Simulation summary

formula, case, method, result
Cl-terminated Si(001)-2×1 (except at the reaction site), "reaction GeH2(g) → GeH2* (addition to dangling bonds; the Ge atom bridges the two sites) at the two atoms of one dimer (bare Si and bare Si), 2.36 nm² cell", r2SCAN+rVV10, zero-point correction to the reaction energy (from the separated reactants to the product) 0.15 eV
clean Si(001)-2×1, "reaction GeCl2(g) → GeCl2* (addition to dangling bonds; the Ge atom bridges the two sites) at the two atoms of one dimer (bare Ge and bare Ge), 2.36 nm² cell", r2SCAN+rVV10, change in the product's energy relative to the separated reactants on including ZPE 0.04 eV